OsCrNb4B4 (P4/m, no. 83) was studied in PET-OMat-S (machine-learned potential), where its lowest Γ-point phonon frequency excluding acoustic modes (imaginary reported as negative) equals 143.7 cm-1.
Within optB88-vdW, C6H10Cl4N4Ni (P-1) (remark: doubtful: it includes the strain energy of another functional's geometry) is found to have an E_form of -0.28 eV/atom.
FeScC2 (Amm2, no. 38) was studied in PBEsol, where its total magnetic moment per atom equals 0.21 μ_B/atom.
Within PBE0, VLuNO (P4/mmm, no. 123) ((001) plane strained biaxially by +4.5%) is found to have a total magnetic moment per atom of 0.00 μ_B/atom.
Within MACE-MPA-0 (machine-learned potential), CoCdO2 (P4/mmm, no. 123) is found to have a B0 of 163 GPa.
cubic double perovskite strontium aluminum niobate (uniaxial strain ε = +1.2% along [111]) was studied in PBEsol (remark: doubtful: the result may have an error that comes from the set-up or the analysis), where its electron effective mass m* equals 0.86 mₑ.
Within r2SCAN, Hg3BeS4 (I-42m, no. 121) is found to have a lattice constant a of 5.669 angstrom, a length of lattice vector c of 11.20 angstrom, a D_calc of 6.816 g/cm3 and an average distance from each atom to its closest neighbor of 2.293 angstrom.
Within PBEsol, BiFeCu (P4/nmm, no. 129) (uniaxial strain ε = +0.8% along [001]) is found to have a density of states within about 0.2 eV of the Fermi energy of 0.404 states/eV per atom, a spin polarisation near the Fermi level of -8.29 %, a maximum local spin moment of 2.477 Bohr magnetons, an orbital magnetic moment of the most magnetic element of 0.115 Bohr magnetons, an E_strain of 0.199 meV per atom and a uniaxial stress σ (positive in tension) of 0.608 GPa.
magnesium orthostannate (C2/m, no. 12) (uniaxial strain ε = -0.75% along [100]) was studied in rigid-ion Morse (force field), where its E_strain equals 0.312 meV per atom and its uniaxial stress σ (positive in tension) equals -1.169 GPa.
CdSrS2O8 (R-3, no. 148) was studied in r2SCAN, where its electron effective mass m* equals 0.60 mₑ.
Ag2S3 (R-3m, no. 166) was studied in optPBE-vdW, where its density of states within about 0.2 eV of the Fermi energy equals 0.527 states/eV per atom.
USiS (P4/nmm, no. 129) was studied in PBEsol, where its B0 equals 115 GPa.
GaZn3Ag4Ca2 (P-4m2, no. 115) was studied in PBEsol (remark: doubtful), where its density of states within about 0.2 eV of the Fermi energy equals 0.408 states/eV per atom.
SnVTi2 (Cmcm, no. 63) (cell parameters taken from Ti2NbSn) was studied in BLYP, where its density of states within about 0.2 eV of the Fermi energy equals 1.122 states/eV per atom.
Within PBEsol, HfFe2B2 (I4/mmm) (+0.75% biaxial strain in the (001) plane) is found to have an average volume per atom of 10.2 Å³ per atom.
RuNb3 (Pm-3n, no. 223) (uniaxial strain ε = +0.5% along [111]) was studied in r²SCAN+rVV10, where its density of states within about 0.2 eV of the Fermi energy equals 0.663 states/eV per atom, its E_strain equals 0.215 meV per atom and its uniaxial stress σ (positive in tension) equals 0.826 GPa.
Within HSE06, 2H-aluminum phosphide ((0001) plane strained biaxially by -1.5%) is found to have a calculated VBM–CBM gap of 2.70 eV. Experiment gives unstrained AlP (zinc blende, F-43m) a band gap of 2.43 eV (298 K).
Ir3UB2 (P6/mmm, no. 191) (uniaxial strain ε = +0.5% along [0001]) was studied in OFR2, where its density of states within about 0.2 eV of the Fermi energy equals 0.734 states/eV per atom, its spin polarisation near the Fermi level equals 65.21 % and its maximum local spin moment equals 2.005 Bohr magnetons.
BaTiO3 (Amm2) was studied in r2SCAN, where its calculated VBM–CBM gap equals 2.66 eV. As measured, BaTiO3 (perovskite, P4mm) has a band gap of 3.3 eV (approximate).
Sc6In2ON (P4/mmm) was studied in PBEsol, where its average volume per atom equals 17.1 Å³ per atom.
Y3NbO7 (Cmcm) (+0.8% biaxial strain in the (001) plane) was studied in PBE0, where its calculated Eg^dir equals 5.354 eV.
Cu2SrGeSb2 (P-3m1, no. 164) ((0001) plane strained biaxially by +1%) was studied in vdW-DF-C09, where its density of states within about 0.2 eV of the Fermi energy equals 0.130 states/eV per atom.
Within HSE06+BSE, bcc argon (Im-3m, no. 229) is found to have a binding energy of the first direct exciton of 2.508 eV, a lowest bright exciton energy of 7.668 eV and a n at 589 nm including e–h interaction of 1.392. Experiment gives Ar (solid, Fm-3m) an exciton binding energy of 2.36 eV (depends on the exciton model applied) and a refractive index of 1.291 (at 589 nm, 20 K).
Within r2SCAN, vacancy-ordered double perovskite Rb2PtCl6 (Fm-3m) is found to have an electron effective mass m* of 0.75 mₑ.